Computed values

PBEsol gives Ag9Ga2Sn intermetallic in P4/mmm, tetragonal (remark: doubtful) an average DOS within approximately ±0.4 eV of the Fermi level of 0.332 states/eV per atom.